When an In atom (bonded to 5 O and 1 H; to 5 O without the defect; 2.13 Å from the defect) at an O vacancy holding one H (charge -1; as H on metal; the missing O was bonded to 3 In and 1 Ga; nearest metals In at 1.8 Å, Ga at 1.9 Å, In at 2.4 Å, In at 2.8 Å and In at 3.4 Å) in amorphous In-Ga-Zn oxide (In:Ga:Zn = 10:1:1) is calculated with DFT (r2SCAN) (remark: such values missed their lab check, which had only other elements; a learned potential made the glass; it may ionize in a larger cell; metals trap two of the electrons, and in HSE06 such forms are almost never as stable as charge +1), the ¹¹⁵In NMR quadrupolar coupling parameter C_Q is -300 MHz and the EFG asymmetry parameter η is 0.25. We ran hybrid DFT (HSE06) on interstitial W in cubic Sc2O3 in Ia-3 and found that its minimum W–O interatomic distance in charge state 0 is 2.18 Å. When an extra La atom in amorphous Ni55W45 (relaxed from the largest voids, mean over sites) is calculated with DFT (r2SCAN) (remark: a learned potential made the glass), the net atomic charge of La from Bader analysis, saddle point of the easiest hop is 0.95 e, the Bader atomic volume of La at the saddle point of the lowest-barrier jump is 17.9 Å3, the magnetic moment of La at the saddle point of the lowest-barrier hop is 0 Bohr magnetons and the minimum La–neighbour separation at the saddle point of the most facile hop is 2.50 Å. When HNMe2 adsorbed on zinc-blende ZnS(110), with one H2S for each top Zn, a third of them split into SH and H (coverage 0.82 per nm², intact) is calculated with r2SCAN+rVV10 (remark: the surface is metastable, as it has a lower form; at best metastable, as a reacted form is lower in r2SCAN+rVV10), the adsorbate net charge from Bader analysis is 0.00 e and the vacuum level shift ΔE_vac due to adsorption is -0.11 eV. When an In atom (neighbours O at 2.13, 2.14, 2.14, 2.15, 2.21 and 2.45 Å; nearest metal Zn at 3.02 Å; 3.59 Å from the defect) at an O vacancy (charge +1; the missing O was bonded to 3 Ga; nearest metals Ga at 1.8 Å, Ga at 1.9 Å, Ga at 2.2 Å, Zn at 2.8 Å and Ga at 3.5 Å) in In-Ga-Zn oxide (amorphous, 1:2:1 metal atomic ratio) is calculated with LAK on r2SCAN geometries (remark: a learned potential made the glass; this form is never the stable one in HSE06), the Ns↑ − Ns↓ in the atom's PAW sphere is 0.002 electrons, the p-projected spin density integrated over the atomic PAW sphere is 0.002 electrons and the on-site d spin population (PAW sphere) is 0.001 electrons. We ran LAK on r2SCAN geometries on an O atom (bonded to 1 In and 2 Zn; 3.32 Å from the defect) at an O vacancy holding one H (charge -1; as H on metal; the missing O was bonded to 1 In and 2 Zn; nearest metals Zn at 1.6 Å, Zn at 1.8 Å, In at 1.8 Å, In at 2.8 Å and Zn at 2.8 Å) in amorphous In-Ga-Zn oxide (In:Ga:Zn = 1:1:4) (remark: such values missed their lab check; a learned potential made the glass; metals trap two of the electrons, and in HSE06 such forms are almost never as stable as charge +1; the sign means little, as η is near 1) and found that its ¹⁷O quadrupolar coupling constant C_Q is -3.51 MHz. When the reaction SiH3N(CH3)2* → N(CH3)2* + SiH3* on Ru/Si-terminated CsCl-type RuSi(110) precovered with 12.3 O per nm² (0.97 nm² cell) is calculated with harmonic transition-state theory on optB88-vdW//rev-vdW-DF2 (remark: the same calculation in rev-vdW-DF2 missed its lab check on clean surfaces' barriers; the surface itself rearranges; counts from the reactant's rearranged layer; the top may be too high, as its layer is in a higher form than the reactant's; the search may have missed a lower arrangement of the layer; may include a further rebuilding of the surface; may be too fast, as any rise to the separated fragments isn't counted), the log10 of the unblocked reaction probability per gas-surface encounter at 300 °C (no blocking by the layer) is -18.3. When (Zn, Hf)-codoped Al0.67Sc0.33N in the rocksalt structure (2.08% and 2.08% of cation sites, respectively) (stress-free, one quasi-random Al30Sc16HfZnN48 cell) is calculated with DFT-PBEsol (remark: not checked against measurements), the unit-cell edge length a is 4.230 Å. When In+La co-substituted AlN in the zinc blende structure (cation site fractions: In 12.5%, La 12.5%) (stress-free, one quasi-random Al36In6La6N48 cell) is calculated with DFT (r2SCAN) (remark: not checked against measurements), the ΔE vs. wurtzite (B4) is 49.3 meV per formula unit. We ran HISS on Ti on In's site next to a vacancy of O in bixbyite In2O3 in Ia-3 (on the In site with 6 O neighbours at a mean 2.19 Å, net spin 1 μB at charge +2 and 0 μB at charge +1, in a metastable form at charge +1) (remark: a lower state was found; one charge is never the lowest (negative U); the pair isn't bound at some charges; the host also self-traps holes; from an extrapolated curve; such barriers missed their lab check, and real ones can be far lower) and found that its non-radiative hole-capture barrier by Marcus theory, starting from charge state +1 is 2.07 eV. We ran HSE06 on r2SCAN geometries on a Ga atom (bonded to 4 O; 3.35 Å from the defect) at an O vacancy (charge +2; the missing O was bonded to 3 Ga; nearest metals Ga at 1.9 Å, Ga at 2.2 Å, Ga at 2.8 Å, Ga at 3.0 Å and Ga at 3.3 Å) in amorphous In-Ga-O with In:Ga = 1:5 (remark: such values missed their lab check; a learned potential made the glass; includes a lasting rearrangement of the glass) and found that its ⁷¹Ga quadrupolar coupling constant C_Q is -26.4 MHz. We ran rev-vdW-DF2 on an ordered monolayer of the thiol C11H25NS (R-SH → RS* + H*, R = 11-aminoundecyl, H* on a surface anion) on HfO2(001) (monoclinic, clean surface) (3.79 molecules per nm², 1 per cell) (remark: this kind of calculation missed its lab check; such tilts were far too large) and found that its θ_tilt of the chains (vs surface normal) is 50 degrees. When Y-site Ti in cubic Y2O3 in Ia-3 (charge +2, spin 1/2, on the Y site with 6 O at a mean 2.28 Å, about C1 symmetry, nucleus: O with 1 Ti at 1.94 Å and 3 Y at 2.41 to 2.51 Å, 2.98 Å from the atom with the most spin) is calculated with DD-PBE0 on HSE06 geometries, the Fermi contact hyperfine coupling a_iso of ¹⁷O is -4.46 MHz, the anisotropic ¹⁷O hyperfine coupling constant b (A∥ = a + 2b) is -5.09 MHz, the ¹⁷O CQ is 2.09 MHz and the N↑ − N↓ in the atom's Voronoi cell is 0.028 electrons. We ran ωB97M-V//ωB97X-D3(BJ) on the gas-phase conversion of SiH2I2 to SiHI2OOH via protonolysis by H2O2 with release of H2 and found that its Eckart-barrier tunneling enhancement factor at the highest saddle point at 100 °C is 4.4, its Eckart-barrier tunneling enhancement factor at the highest saddle point at 200 °C is 2.3, its Eckart-barrier tunneling enhancement factor at the highest saddle point at 300 °C is 1.7 and its Eckart-barrier tunneling enhancement factor at the highest saddle point at 400 °C is 1.5. When the combined attack of HF and H3O⁺ on a Si(OH)3-GeH3 cluster representing SiGe with Si–Ge bond rupture in aqueous medium (3 further explicit waters, etchant at 1 mol/L, its parts already together, associative path) is calculated with ωB97M-V/SMD//B3LYP-D4 (remark: this method missed its lab check; the change with temperature is unreliable; ωB97M-V's barriers for Ge and SiGe are far above those from measured etch rates), the Gibbs free energy barrier at 80 °C (largest rise from the reactants or any preceding minimum) is 83.6 kJ mol⁻¹ and the log10(k_Eyring/s⁻¹) per bond at 80 °C with 1 mol/L pre-associated etchant is 0.5. We ran RPBE//r2SCAN+rVV10 on AlN(0001), with three F for every four top Al atoms, after replacing 6.0 N per nm² by 3 F each (1.00 nm² cell) (remark: a rebuilt layer, which a real surface needn't reach; the polar slab has an unscreened field) and found that its ΔE_vac vs. the unmodified surface (referenced to the potential deep in the slab) is -0.01 eV.